Simulation summary

PBE0-D3(BJ) on r²SCAN+rVV10 geometries gives the reaction Si-O + HF → Si-F + H-O of one molecule with one Si-O bond in amorphous-phase SiO2 (lowest-lying among such bonds considered) (remark: barely checked against measurements; a learned potential made the glass; probably about 0.2 eV too low, to judge by coupled cluster on molecules) a transition-state energy (relative to the free gas and the empty glass) of 0.57 eV.